Computed values

Calculations on the (010) face of LiCNS (Pnma) (thickness t = 9.1 Å) with PBEsol+D3(BJ) yield a computed band gap of 3.94 eV. With HSE, we obtain for HfTa5Mo4 (P4/mmm) (remark: doubtful: it includes the strain energy of another functional's geometry) a ΔHf of -0.13 eV per atom. With GGA-PBEsol, we obtain for Li2ZrCoCu2Al3 (Amm2) an atomic volume of 14.3 Å³ per atom. Calculations on a neutral V_{Ga} center (site 2 of 2) in GaAl3As4 (R3m) (48 atoms per supercell, pure elements as reference) with HSE (remark: doubtful: it includes the strain energy of another functional's geometry) yield a defect formation enthalpy ΔHf of 4.46 eV. With HSE, we obtain for a neutral N_{i} center in Ca4Pd2N (I4/mmm) (calculated in a cell of 35 atoms) an electronic density of states near the Fermi level (within about 0.4 eV) of 0.301 states/eV per atom. Calculations on Nb16CuPt (Cmmm) with GGA-PBEsol yield a longitudinal acoustic velocity (polycrystalline average) of 5.322 km s⁻¹, a transverse wave speed cT in a polycrystalline solid of 2.470 km s⁻¹ and a ΘD (elastic) of 321.8 K. With HSE, we obtain for the (110) face of Sr4CaO5 (I4/m) (thickness t = 5.6 Å) a computed band gap of 3.03 eV. Calculations on a neutral Mn interstitial in MnAu7 (I4/mmm) (32-atom cell) with HISS yield an electronic density of states near the Fermi level (within about 0.4 eV) of 0.237 states/eV per atom, a spin polarisation near the Fermi level of -1.82 %, a total magnetic moment per cell of 4.448 Bohr magnetons and a largest single-site spin moment (m_max) of 4.553 Bohr magnetons. With HSE, we obtain for a Rh_{Ir} center in IrAlF6 (R-3) (substitution level 1/4) a substitutional energy of -1.22 eV. With r²SCAN, we obtain for a neutral V_{O} center (next to 1 Mg, 2 Sn and 1 Zn) in Mg2SnZnO4 (Pm) (32 atoms per supercell, pure elements as reference) a defect formation enthalpy ΔHf of 4.18 eV. With r²SCAN, we obtain for a 2D sheet of Ni5SiSe2 (I4/mmm) (layer number N = 1) an electronic density of states near the Fermi level (within about 0.2 eV) of 0.563 states/eV per atom. With EAM (force field), we obtain for the (10-10) face of PtAu (P63/mmc) (thickness t = 14.5 Å) a surface energy γ of 1.40 J/m2.